Bi1 Ru1 Y1 (F-43m, #216), (110) face, thickness t = 9.4 Å
functional: MACE-MPA-0 (machine-learned potential)
surface energy: 0.74 J/m2

C1 N2 Ti3 (Cmmm, #65), (010) face, thickness t = 12.7 Å
functional: r2SCAN meta-GGA
surface energy: 1.64 J/m2